DFT results

According to r2SCAN meta-GGA, MgIn2SeS3 (space group P1) (+1.2% uniaxial strain along [100]) has a volume of 26.5 Å³ per atom.